At the r2SCAN meta-GGA level, orthorhombic Rh₃SnBi₂ (Cmcm) shows a volume of 20.3 Å³/atom.